Sn5S6 [P-1] by r2SCAN -> bulk elastic modulus 18 GPa
Li4Ni3Ti3Nb2O16 [Cm] by r²SCAN+U -> bulk elastic modulus 137 GPa
BiMnO(AsO4) [P-1] by r²SCAN+U -> bulk elastic modulus 61 GPa
Ca5Ir19P12 [P-62m] by r2SCAN -> bulk elastic modulus 218 GPa